Computed values

Q: What does PBEsol+DMFT give for CrGaB2O6 (space group R-3, no. 148) (+2.25% uniaxial strain along [0001])?
A: The maximum long-time d-shell magnetic moment in the paramagnetic phase is 2.967 μ_B and the max. instantaneous d moment is 3.095 μ_B.